Calculations on O6 Sr1 W2 (space group C2/m) with r²SCANh yield an E_f of -2.5 eV/atom.
Calculations on Sc2TcSi2 (space group C2/m) with r²SCAN yield an E_f of -0.8 eV/atom.
With r²SCAN, we obtain for Ca5ZnO6 (space group C2/m) an E_f of -2.9 eV/atom.
Calculations on O4 Ru1 Ta1 (space group C2/m) with r²SCAN yield an E_f of -2.1 eV/atom.
With r²SCAN, we obtain for Ba1 O12 Sr3 Ti4 (space group P4/mmm) an E_f of -3.4 eV/atom.
Calculations on Na2Sb4O7 (space group C2/c) with r²SCANh yield an E_f of -1.6 eV/atom.
With r²SCAN, we obtain for Gd4 O4 Se4 Ti1 (space group C2/m) an E_f of -2.9 eV/atom.
Calculations on Ni24 Pt5 (space group I-43m) with r²SCAN yield an E_f of 0.0 eV/atom.
With HSE06, we obtain for stannic oxide (space group P3121) an E_f of -1.3 eV/atom. As measured, SnO2 (P42/mnm) has a formation enthalpy of -577.6 kJ/mol, or -1.995 eV/atom (298 K).
Calculations on Mo2 Ta1 Ti2 (space group R-3m) with OFR2 yield an E_f of -0.1 eV/atom.
Calculations on In1 Pd1 Sm1 (space group P-62m) with r²SCAN yield an E_f of -0.9 eV/atom.
Calculations on SrSb (space group P-62m) with r²SCAN yield an E_f of -1.2 eV/atom.
With r²SCAN, we obtain for Fe3Ge (space group Fm-3m) an E_f of 0.0 eV/atom.
Calculations on Bi2 Pb2 Se5 (space group P-3m1) with rev-vdW-DF2 yield an E_f of -0.5 eV/atom.
Calculations on Ag6 F12 P1 (space group R-3) with r²SCAN yield an E_f of -1.7 eV/atom.
Calculations on Ca2 Ir3 O8 (space group R-3m) with r²SCAN yield an E_f of -1.6 eV/atom.